We ran PBE on the (001) surface of γ-TiCu (space group P4/nmm) (5.8 Å film) and found that its DOS near EF (about ±0.2 eV) is 2.293 states/eV per atom.

When a hexagonal Ta₅NbN₆(10-10) slab (space group No. 189) (4.5 Å thick film) is calculated with PBEsol, the DOS near EF (about ±0.2 eV) is 0.910 states/eV per atom.